{"formula": "lithium metaborate dihydrate", "sg": "#82", "xc": "r²SCAN", "magnetic moment per atom [μ_B/atom]": 0.0}